Formula  Case  Functional  Remark  Result
bare tetragonal SrTiO3(001), SrO-ended  etch step *OH + *OH → *O + H2O(g) (H2O forming from OH and a neighbouring OH; once the site has reacted with 2 HBr), 1.21 nm² cell  r²SCAN+rVV10  not checked against measurements; the initial surface may have a lower form  reaction energy (to the separated products) 1.52 eV
reaction cod* + O* → cyclo[CH2CH2CHCHCH2CHCHCH]* + OH* on Rh(111)  cod: 1,5-cyclooctadiene  r²SCAN+rVV10//rev-vdW-DF2  not checked against measurements; the slab's lower magnetic state isn't used  reaction energy (each species adsorbed separately) -0.41 eV
reaction MoO(acac)2(OH)* + H* → MoO(acac)2* + H2O* on Mo(110)  acac: acetylacetonate  rev-vdW-DF2  this method puts whole depositions too far uphill  reaction energy (each species adsorbed separately) 0.73 eV
Si$_{0.5}$Ge$_{0.5}$(100)-(2×1) with the dangling bond of each dimer atom saturated by one Cl  reaction SiH2Cl2 → SiH2Cl* + Cl* (opening one of the surface's Si-Ge bonds), supercell area of 1.22 nm²  r²SCAN+rVV10  not checked against measurements; one random arrangement of the alloy  reaction energy (from the separated reactants to the adsorbed products) 1.27 eV
dissociation of adsorbed CH$_{3}$Cl into adsorbed CH$_{3}$ and adsorbed Cl on the Ru/Si-terminated (110) surface of CsCl-type RuSi  -  rev-vdW-DF2  not checked against measurements  reaction energy (each species adsorbed separately) -0.51 eV
dissociation of adsorbed SiF$_{4}$ into adsorbed SiF$_{3}$ and F on Mo/Si-terminated tetragonal MoSi$_{2}$(110)  -  RPBE//rev-vdW-DF2  not checked against measurements  reaction energy (each species adsorbed separately) -0.37 eV
CHCHCHC* → CCHCHC* + H* on N/Ti-terminated TiN(100)  -  RPBE//rev-vdW-DF2  not checked against measurements  reaction energy (each species adsorbed separately) 1.35 eV
*Al(CH$_{3}$)$_{2}$ClI + *ScI$_{2}$ → *Al(CH$_{3}$)ClI + *Sc(CH$_{3}$)I$_{2}$ on the mixed Al/Sc-terminated Al$_{3}$Sc(111) surface  -  r²SCAN+rVV10//rev-vdW-DF2  this method puts whole depositions too far uphill  reaction energy (each species adsorbed separately) -0.63 eV